First-principles data

1. Be2Si2As3P (C2, monoclinic): r2SCAN meta-GGA bulk modulus 88 GPa
2. Hf2PtSi2 (P4/mbm): PET-OMat-S (machine-learned potential) bulk modulus 163 GPa
3. NaCuZnSnS4 (I-4): DFT (PBEsol) bulk modulus 58 GPa
4. Sc2RuCo (P4/mmm, tetragonal): PET-OMat-S (machine-learned potential) bulk modulus 123 GPa
5. CaIrNiP2 (I-4m2, tetragonal): PET-OMat-S (machine-learned potential) bulk modulus 121 GPa
6. Cs2ZnSnTe3Se (Cm): HSE06 hybrid DFT bulk modulus 16 GPa
7. Sc3CoZn2 (P4/mmm, tetragonal): DFT (PBEsol) bulk modulus 94 GPa
8. Au2In (I4/mcm, tetragonal): PET-OMat-S (machine-learned potential) bulk modulus 77 GPa
9. Ti5CuNi2 (I4/mmm, tetragonal): MACE-MPA-0 (machine-learned potential) bulk modulus 129 GPa
10. SrPtO3 (R-3, rhombohedral): SevenNet-0 (machine-learned potential) bulk modulus 106 GPa
11. CaLaCo4As4 (P4/mmm): DFT (PBEsol) bulk modulus 106 GPa
12. CuAg3Ge2S6 (P1, triclinic): PET-OMAD-S (machine-learned potential) bulk modulus 64 GPa
13. Mo3Si5C8 (R3m, rhombohedral): MACE-MPA-0 (machine-learned potential) bulk modulus 179 GPa
14. TeS (C2, monoclinic): rVV10 (remark: doubtful: it relaxed to a cell whose proportions differ from the given one's by over 8%) bulk modulus 24 GPa
15. CoAu5 (P4/mmm, tetragonal): r2SCAN meta-GGA bulk modulus 152 GPa
16. Nb2Ni7 (C2/m): MACE-MPA-0 (machine-learned potential) bulk modulus 228 GPa